Calculated properties

compound	symmetry	system	method	remark	result	lab value
As3 Ga7 Sb4	R3, #146	-	PET-MAD-S 1.6 (machine-learned potential)	-	single-crystal elastic constant C44 30.85 GPa; ν<sub>H</sub> 0.239; calculated Vickers hardness (empirical relation) 5.239 GPa; speed of sound (longitudinal, polycrystalline) 4.309 km s⁻¹; aggregate shear-wave velocity V<sub>S</sub> 2.524 km s⁻¹; Debye temperature from elastic wave velocities 280.8 K	-
Ga1 Ru1 U1	P-62m, #189	uniaxial strain ε = +1.5% along [0001]	PBEsol	-	theoretical band gap E<sub>g</sub> 0.0 eV	unstrained Ga1 Ru1 U1 (ZrNiAl type, P-62m): band gap = 0 eV (a metal, no gap)
Cr1 O12 W3	Cm, #8	pressure: 20 GPa	AM05	-	theoretical lowest direct bandgap 1.194 eV	-
CuRhF6	P-3	-	HSE06	doubtful	net magnetization 0.1 μB per atom	-